Computed values

Formula  Case  Theory  Remark  Log10 of the backward rate constant in s⁻¹ (300 °C, per site at unit coverages)
decomposition of Si₂Cl₆* to SiCl₂SiCl₃* + Cl* over silicon-terminated CoSi₂(111) with preadsorbed cobalt (2.7 atoms/nm²)  simulation cell of 1.12 nm² in the surface plane  harmonic transition-state theory on r²SCAN+rVV10//rev-vdW-DF2  the same calculation in rev-vdW-DF2 missed its lab check on clean surfaces' barriers; may include the slab's own magnetism; an adsorbate has partly split; DFT didn't follow the whole path; the saddle is mainly another motion than the bond's breaking  -2.8